Task: estimate the r2SCAN+rVV10//rev-vdW-DF2 result for bond scission in adsorbed CH2CHCCH yielding CHCHCCH* + H* on the Ni/Si termination of NiSi(010) (Miller indices for b < a < c) (remark: the same calculation in rev-vdW-DF2 missed its lab check).
Answer: activation barrier from the adsorbed reactant 1.01 eV and energy of the transition state relative to the gas-phase reactant -2.91 eV